Computed values

formula, system, theory, remark, Mo 3d5/2 XPS peak position on a Fermi-referenced binding-energy scale calibrated with one measured line [eV], XPS chemical shift of Mo 3d5/2 from the substrate component [eV], "Mo 3d5/2 core-level shift excluding final-state screening, relative to the same line of the substrate [eV]", final-state relaxation term in BE(Mo 3d5/2) − BE(substrate Mo 3d5/2) [eV]
clean Mo(110) surface, "surface Mo atom (bonded to 10 Mo, and to Br and Hf of the adsorbate; level with the adsorbate-free surface's top heavy atom; one of 4 alike) beside intact adsorbed HfBr4, at a coverage of 0.89/nm²", r²SCAN ΔSCF on r²SCAN+rVV10 geometries, "its lab check passed, but had no case like this; partly dissociated, with a bond stretched by over 18%", 227.64, -0.26, -0.21, -0.05